1. HfZn (Pm-3m): HSE06 hybrid DFT density of states within about 0.4 eV of the Fermi energy 0.307 states/eV per atom, maximum zone-centre vibrational frequency of the computational cell 216.0 cm-1
2. MgZrMn4 (F-43m, cubic): MACE-MPA-0 (machine-learned potential) bulk modulus B_0 141 GPa
3. MgAu2SiSe4 (Pmn21): DFT (PBEsol) G_VRH 12.57 GPa, polycrystalline Young's modulus (Hill) 33.55 GPa, isotropic Poisson ratio (VRH) 0.334, longitudinal wave speed c_L in a polycrystal 2.757 km s⁻¹, transverse acoustic velocity v_T in polycrystalline form 1.377 km s⁻¹
4. CdZn2Te3 (Cc), +0.75% biaxial strain in the (001) plane: DFT (PBEsol) (remark: doubtful) mean high-frequency relative permittivity 9.147, n_avg (long-wavelength limit, mean over directions) 3.024
5. ScGa2AlN4 (R-3m, rhombohedral): DFT (PBEsol) wavenumber of the lowest-lying optical phonon at the Brillouin zone centre (negative if imaginary) 109.6 cm-1, mean high-frequency relative permittivity 7.886, n_avg (long-wavelength limit, mean over directions) 2.808, refractive index difference n_e − n_o -0.049
6. B2 MnPd, (001)-plane biaxial strain: +2.4%, cell clamped out of plane: r2SCAN meta-GGA (remark: not the ground state) magnetization M 2.31 μ_B/atom
7. RbBC (P63/mmc, hexagonal): RPA@r²SCAN formation energy from the elements 0.31 eV per atom
8. strontium metavanadate (C2/m, monoclinic): AM05 (remark: doubtful) directional harmonic mean hole mass ⟨1/m_h*⟩⁻¹ 4.375 mₑ
9. TlVBr6 (C2/m): r2SCAN meta-GGA formation energy from the elements -0.93 eV per atom
10. MgHfIrAl (F-43m): DFT-LDA G_VRH 73.89 GPa, polycrystalline Young's modulus (Hill) 193.7 GPa, elastic stiffness c11 214.5 GPa, elastic stiffness c12 148.8 GPa, elastic stiffness c44 126.0 GPa
11. AlGaV2O8 (Cm): r²SCAN+D3(BJ) mean high-frequency relative permittivity 4.898, n_avg (long-wavelength limit, mean over directions) 2.213
12. TaW2B6 (R-3m, rhombohedral), -0.5% uniaxial deformation along [11-20]: r²SCAN+SOC density of states within about 0.2 eV of the Fermi energy 0.288 states/eV per atom, strain energy 0.341 meV atom⁻¹, σ_uniaxial (tensile > 0) -2.488 GPa
13. CaCdAsCl (R-3m, rhombohedral): LDA+U cell volume per atom 23.0 A^3/atom
14. CaAg2GeS4 (I222), +0.75% uniaxial strain along [100]: r²SCAN+D3(BJ) cell volume per atom 21.3 A^3/atom
15. YOs (P63/mmc, hexagonal): MACE-MPA-0 (machine-learned potential) bulk modulus B_0 110 GPa
16. Cd3MgS3Te (R3m, rhombohedral): r2SCAN meta-GGA cell volume per atom 27.0 A^3/atom